- bare RuAl(110) surface, surface Al atom (bonded to 6 Ru and 3 Al, and to Ti of the adsorbate; 0.1 Å below the adsorbate-free surface's top heavy atom; one of 2 alike) beside reacted TiCl4 (split into Cl3Ti (on Al and Ru) and Cl (on Al and Ru)), areal coverage of 1.00 per square nanometer: RPBE ΔSCF on r²SCAN+rVV10 geometries (remark: its lab check passed, but had no case like this; other products may be lower) core-level Al 2p3/2 binding-energy shift (relative to the substrate's own line) 0.26 eV
- bare NiAl(110) surface, surface Al atom (bonded to 6 Ni and 3 Al, and to O of the adsorbate; 0.2 Å above the adsorbate-free surface's top heavy atom) beside intact adsorbed Ti(OMe)4, areal coverage of 1.08 per square nanometer: RPBE ΔSCF on r²SCAN+rVV10 geometries (remark: its lab check passed, but had no case like this) core-level Al 2p3/2 binding-energy shift (relative to the substrate's own line) 0.33 eV
- a-Al₂O₃ (7.2 F/nm²), surface Al atom (bonded to F and 4 O, and to Cl of the adsorbate; 1.7 Å below the adsorbate-free surface's top heavy atom) beside intact adsorbed AlCl3, areal coverage of 0.90 per square nanometer: PBEsol ΔSCF on r²SCAN+rVV10 geometries (remark: its lab check passed, but had no case like this; one small patch, and a learned potential made the glass; the surface is metastable, as it has a lower form; a bond of the surface opens) core-level Al 2p3/2 binding-energy shift (relative to the substrate's own line) 0.54 eV
- bare AlN(10-10) surface, surface Al atom (bonded to 3 N, and to N of the adsorbate; 0.1 Å below the adsorbate-free surface's top heavy atom) beside reacted SiMe3(NMe2) (split into C4H12NSi (on Al and N) and CH3 (on Al)), areal coverage of 1.08 per square nanometer: HSE06 ΔSCF on r²SCAN+rVV10 geometries (remark: its lab check passed, but had no case like this; other products may be lower) core-level Al 2p3/2 binding-energy shift (relative to the substrate's own line) 0.12 eV